DFT results

| Crystal | Case | Theory | Remark | Base-10 logarithm of the unimolecular rate constant from the adsorbed state in s⁻¹ at 250 °C |
|---|---|---|---|---|
| clean Cu(110) | reaction [C6H5N]H* + Hf(NMe2)4 → [C6H5N]Hf(NMe2)3* + HNMe2 (Hf(NMe2)4 = tetrakis(dimethylamido)hafnium) at a full inhibitor layer of aniline (bound by aniline → C6H6N* + ½ H2; 3.7 per nm²), in-plane cell area 1.08 nm², pressure of the gas 10 Pa | transition-state theory on optB88-vdW//r2SCAN+rVV10 | not checked against measurements; a lower path may exist; an unconfirmed saddle; with estimated vibrations | -8.5 |
| amorphous InGaZnO4 with 6.9 OH per 100 Å² of surface | reaction HfCl4 → HfCl3* + Cl* at a full inhibitor layer of butanethiol (bound by BuSH + OH* → C4H9S* + H2O; 5.2 per nm²), in-plane cell area 1.16 nm², pressure of the gas 10 Pa | transition-state theory on r2SCAN+rVV10 | not checked against measurements; a surface atom is drawn up, over an unknown barrier; from a constrained structure, not a true saddle; one patch of a glass that a learned potential made; the slab has a lower form; the top may be a constrained point on the way into the layer; with estimated vibrations | 4.1 |
| amorphous MoO3 with 4.1 OH per nm² (a model of molybdenum's native oxide) | reaction O-H* + Ru(tmm)(CO)3 → O-Ru(CO)3(tmm·H)* (Ru(tmm)(CO)3 = tricarbonyl(trimethylenemethane)ruthenium) at a full inhibitor layer of aniline (bound by aniline + OH* → C6H6N* + H2O; 2.7 per nm²), 1.46 nm² cell, gas at 10 Pa | transition-state theory on optB88-vdW//r2SCAN+rVV10 | not checked against measurements; a surface atom is drawn up, over an unknown barrier; from a constrained structure, not a true saddle; one patch of a glass that a learned potential made; with estimated vibrations | 0.7 |
| bare Co(0001) | reaction CCTBA → Co2(CO)5(C6H10)* + CO* (CCTBA = dicobalt hexacarbonyl tert-butylacetylene), 1.47 nm² cell, gas at 10 Pa | transition-state theory on rev-vdW-DF2//r2SCAN+rVV10 | this method missed its lab check on sticking probabilities; from a constrained structure, not a true saddle; with estimated vibrations | 9.7 |